DFT results

Ni3HgAlGa (Pmmm), 2 + 2 superlattice; r2SCAN; atomic volume: 13.0 A^3/atom
Rb$_2$InGaAs$_2$H$_2$ (P3m1), superlattice with 2/2 periodicity; r2SCAN; atomic volume: 24.8 A^3/atom